Calculated properties

When the (110) surface of Li3In3SiTe4Se4 (space group P-4) is calculated with r2SCAN+rVV10, the γ_surf is 0.48 J/m^2. We ran DFT (PBEsol) on the (01-13) facet of Ti3Au4N2 (space group P-3m1) and found that its γ_surf is 1.28 J/m^2.